Calculated properties

Within HSE06 hybrid DFT, hexagonal BCNa in P63/mmc is found to have a formation energy per atom of -0.04 eV/atom.
Within r2SCAN meta-GGA, the (11-1) surface of monoclinic ordered Hg0.5Cd0.5O in C2/m is found to have a surface energy per unit area of 0.42 J/m².
Within r2SCAN meta-GGA, orthorhombic Ba3LiNb3O21Zr5 in Cmc21 is found to have a formation energy per atom of -3.35 eV/atom.
Heusler GaRu2V was studied in anisotropic Eliashberg theory in r²SCAN, where its anisotropic Eliashberg Tc (r2SCAN, with any spin-orbit correction) equals 0.0 K.